Crystal  System  Functional  Remark  Mean initial-state O 1s core-level shift (CLS) in binding energy vs. the same atoms without the defect [eV]
amorphous In-Ga-O with In:Ga = 2:1  11 non-hydroxyl O atoms (those within 4 Å of the defect) at interstitial H (charge +1; as a hydroxyl; nearest metals Ga at 2.4 Å, In at 2.6 Å, Ga at 2.8 Å, Ga at 2.9 Å and In at 3.0 Å)  DFT (r2SCAN)  not checked against measurements; a learned potential made the glass; without the cell's charged background, about 0.2 eV higher per unit of positive charge  0.16